{"compound": "t-HfO₂ (001) slab in vacuum (P42/nmc, 2 cation layers)", "system": "indexed on a 3.6 × 3.6 × 5.2 Å cell, with 2 H2O taken up on each face per 25 Å² cell", "method": "r²SCAN+rVV10", "remark": "this method missed its lab check; it may have no barrier to the lower form; the bare film was held to its symmetry; only metastable", "integral adsorption energy per H₂O, starting from the uncovered film (negative for exothermic uptake) [eV]": -1.288}
{"compound": "bare anatase TiO2(001)", "system": "etch step COF2(g) → COF (on 1 O and 1 Ti) + F (on 1 Ti) (COF2 breaking its C-F bond), 1.28 nm² cell", "method": "r²SCAN+rVV10", "remark": "not checked against measurements; the adsorbed state is a chemically bound adduct; the path starts from an adduct; the surface is metastable, as it has a lower form", "adsorption energy before reaction (negative if bound) [eV]": -2.53}
{"compound": "clean Si(111)-(2×2) adatom surface", "system": "band of the antisymmetric Ge-H stretch of GeH3 bonded to Si (4 modes per cell) at the reacting site after the step Ge2H6(g) → GeH3* + GeH3* (at an adatom and the nearest rest atom (bare Si and bare Si)), 1.5 nm² cell", "method": "PBEsol", "remark": "the product may have lower forms", "mean bond distance of the stretching bonds [Å]": 1.537}
{"compound": "amorphous In-Ga-Zn oxide (In:Ga:Zn = 3:1:1)", "system": "O atom (neighbours In at 2.08 Å (which has 4 O), In at 2.26 Å (4 O), In at 2.26 Å (6 O); 2.29 Å from the defect) at an O vacancy (charge 0; the missing O was bonded to 4 In; nearest metals In at 1.8 Å, In at 1.9 Å, In at 2.3 Å, In at 2.8 Å and Zn at 3.8 Å)", "method": "r²SCAN with a full core hole", "remark": "such values missed their lab check; a learned potential made the glass; the structure isn't a minimum in HSE06; includes a lasting rearrangement of the glass", "defect-induced shift of the same atom's O K-edge onset [eV]": -0.95, "centre-of-gravity shift of the O K-edge absorption spectrum with respect to the same atom in the defect-free cell [eV]": -0.33}
{"compound": "fluorinated α-Al₂O₃(0001) with 15.3×10¹⁴ F/cm²", "system": "reaction Al(acnac)3* → Al vacancy + Al(acnac)3(g) (acnac = 4-iminopent-2-en-2-olate) at a top Al atom (originally bonded to 3 O and 3 F), 1.37 nm² cell", "method": "RPBE//r²SCAN+rVV10", "remark": "not checked against measurements; a state may be metastable", "energy to desorb the etch product [eV]": -0.39}
{"compound": "an extra Ni atom in amorphous SiO2 of ordinary density, built by bond switching", "system": "mean over cells' lowest sites", "method": "PBEsol on r²SCAN geometries", "remark": "not checked against measurements; the glass is a bond-switching model", "(2+/+) level relative to the valence band maximum [eV]": 0.80, "(+/0) level relative to the valence band maximum [eV]": 2.81, "(0/-) level relative to the valence band maximum [eV]": 5.01}
{"compound": "hexagonal La₂O₃", "space_group": "P3̄m1", "system": "yttrium replacing lanthanum paired with silicon replacing lanthanum, charge 0, spin 1/2, about Cs symmetry, nucleus: La with 7 O at 2.35 to 2.75 Å, 6.64 Å from the atom with the most spin, mean of 2 alike", "method": "PBEsol on HSE06 geometries", "remark": "this charge is never the stable one", "spin density integrated over the atom's Voronoi cell [electrons]": 0.005}
{"compound": "α-quartz SiO₂", "system": "lithium in an interstitial position paired with hafnium replacing silicon, charge 0, spin 1/2, about C2 symmetry, nucleus: O with 1 Si at 1.59 Å, 1 Li at 1.82 Å and 1 Hf at 2.04 Å, 2.04 Å from the atom with the most spin, mean of 2 alike", "method": "r²SCAN on HSE06 geometries", "remark": "this charge is never the stable one; in a test radical the isotropic part was over 25% off the all-electron value", "a_iso(¹⁷O) [MHz]": -31.0, "anisotropic ¹⁷O hyperfine coupling constant b (A∥ = a + 2b) [MHz]": -4.47}
{"compound": "[Y(C₂H₄NO₂)(H₂O)₆]²⁺ + C₂H₄NO₂⁻ = [Y(C₂H₄NO₂)₂(H₂O)₄]⁺ + 2 H₂O (aqueous)", "system": "ligand, in any protonation state: glycinate", "method": "ωB97M-V/SMD//B3LYP-D4 with no outer waters", "remark": "this method missed its lab check; the method's mean absolute error on like measurements is 9.3 log units", "log10 of the stability constant at 25 °C": 9.9, "ΔG°_rxn(25 °C) [kJ/mol]": -56.6}
{"compound": "freestanding (010)-oriented ZrO₂ thin film 6 cation layers thick, cut from the ferroelectric orthorhombic Pca2_1 phase", "system": "polar axis c, 2×1 cell, bare, doped with 1 Si for Zr per 54 Å² cell, dopants in the outermost cation layer", "method": "r²SCAN+rVV10", "remark": "this method missed its lab check", "silicon segregation energy ΔE_seg (zero at the film center, negative = more stable) [eV per Si]": -0.907}
{"compound": "amorphous InGaZnO4 (cooled at 3 K/ps)", "system": "Zn atom (bonded to 5 O and 1 H; to 4 O without the defect; 2.05 Å from the defect) at an O vacancy holding two H (charge 0; as two H on metals; the missing O was bonded to 2 In and 2 Zn; nearest metals In at 2.0 Å, Zn at 2.0 Å, Zn at 2.2 Å, In at 2.7 Å and Ga at 3.3 Å)", "method": "r2SCAN", "remark": "such values missed their lab check; a learned potential made the glass", "⁶⁷Zn C_Q [MHz]": 26.6, "electric field gradient asymmetry parameter": 0.53}
{"compound": "beta-Si₃N₄", "system": "vacancy on the nitrogen sublattice paired with titanium replacing silicon, on the N site with 3 Si neighbours at a mean 1.73 Å, net spin 0 μB at charge +3 and 1 μB at charge +2, in a metastable form at charge +2", "method": "DD-r²SCAN", "remark": "it has rearranged away from the named sites; one charge is never the lowest (negative U)", "mass-weighted lattice relaxation ΔQ between the +3 and +2 charge states [amu^½ Å]": 1.29, "largest single-atom relaxation between charge states +3 and +2 [Å]": 0.13}
{"compound": "HfZrO₄ (hafnium zirconium oxide)", "space_group": "Cmmm", "system": "copper replacing zirconium", "method": "r²SCAN with HSE06 band edges", "remark": "such peaks were too low in GaN; this method missed its lab check on levels", "luminescence peak if a centre of charge -1 captures an electron radiatively [eV]": 2.49}
{"compound": "gaseous Ag(MeCp)", "system": "name: (methylcyclopentadienyl)silver", "method": "B2GP-PLYP-D3(BJ)//ωB97X-D3(BJ)", "remark": "not checked against measurements", "first adiabatic ionization energy [eV]": 6.95}
{"compound": "single Pt atom adsorbed on the Cu(111) surface at a biaxial tensile strain of 1.5%", "method": "transition-state theory on r²SCAN+rVV10", "remark": "not checked against measurements; only a scale, as the barrier is under 3 kT", "surface-diffusion hop rate per path, lowest-barrier direction, 25 °C [s⁻¹]": 1.9e+11, "surface-diffusion hop rate per path, lowest-barrier direction, 100 °C [s⁻¹]": 3e+11, "surface-diffusion hop rate per path, lowest-barrier direction, 250 °C [s⁻¹]": 5.2e+11, "surface-diffusion hop rate per path, lowest-barrier direction, 400 °C [s⁻¹]": 6.9e+11}
{"compound": "hexagonal GaN", "system": "magnesium replacing gallium paired with arsenic replacing nitrogen, charge 0, spin 1/2, about C3v symmetry", "method": "DD-PBE0 on HSE06 geometries", "N↑ − N↓ summed over all As atoms [electrons]": 0.51, "N↑ − N↓ summed over all Ga atoms [electrons]": 0.06, "N↑ − N↓ summed over all Mg atoms [electrons]": 0.06, "N↑ − N↓ summed over all N atoms [electrons]": 0.38}